DFT results

## ScHfIrCu (space group F-43m, No. 216), (110) face, 9.1-Å-thick slab
vdW-DF-cx results
WF: 3.36 eV